When the reaction Si-O + HBr → Si-Br + H-O of one molecule with one Si-O bond in amorphous SiOCN with 11% H (modelled as Si40O40N18C10H14) (at one 1.61 Å bond picked as typical, with the attacked Si bonded to 2 O, 1 N and 1 C, and the leaving O to 2 Si at an angle of 152° to the bond) is calculated with PBE0-D3(BJ) on r²SCAN+rVV10 geometries (remark: barely checked against measurements; the glass is a bond-switching model; probably about 0.2 eV too low, to judge by coupled cluster on molecules; the attacked bond doesn't fully break), the E(TS) − E(free molecule) − E(empty glass) is 1.77 eV and the reaction barrier measured from the molecule's most stable state beside the bond is 2.35 eV.